Simulation summary

We ran PBEsol+DMFT on NbCr<sub>2</sub>Mn<sub>3</sub>Ru<sub>6</sub> in C2/m, No. 12 and found that its largest long-lived d-shell local moment in the paramagnetic state is 3.263 Bohr magnetons and its maximum instantaneous local moment of a d shell is 3.507 Bohr magnetons.
We ran PET-MAD-S 1.6 (machine-learned potential) on Pb replacing Cu (Pb<sub>Cu</sub>) in copper zinc tin sulphide in I-42m, No. 121 (1 in 10) and found that its substitutional energy is 1.3 eV.